4H-SiC, Al substitutional on Si neighboring interstitial H, 4H polytype, charge -1, spin 1/2, on the quasi-cubic site of Si, about Cs symmetry, nucleus: C with 4 Si at 1.88 to 1.91 Å, 2.3 Å from the atom with the most spin by PBEsol on HSE06 geometries (remark: this charge is never the stable one) → ¹³C isotropic hyperfine parameter a_iso 16.0 MHz, axial component b of the carbon-13 hyperfine tensor (A∥ = a + 2b) 3.39 MHz, site spin magnetisation (Voronoi-cell integration) 0.033 electrons